| formula | symmetry | functional | remark | highest optical phonon frequency at Γ [cm^-1] |
|---|---|---|---|---|
| GdGa₃O₆ | R3 | DFT-PBEsol | without LO-TO splitting | 666 |